DFT results

At the WC level, Ni4Zn3Al [I4/mmm] shows an average DOS within approximately ±0.2 eV of the Fermi level of 0.384 states/eV per atom.

At the r2SCAN+D3(BJ) level, C4HfMo3 [Cmmm] shows an average DOS within approximately ±0.2 eV of the Fermi level of 0.516 states/eV per atom.

At the AM05 level, ordered La3As1.5P0.5 [Cm] (under uniaxial strain of +1.5% in the [100] direction) shows an average DOS within approximately ±0.2 eV of the Fermi level of 0.878 states/eV per atom.

At the MS-PBEl level, BaRh2Zn [R-3m] shows an average DOS within approximately ±0.2 eV of the Fermi level of 0.680 states/eV per atom and an average Fermi velocity of 2.248 10⁵ m/s.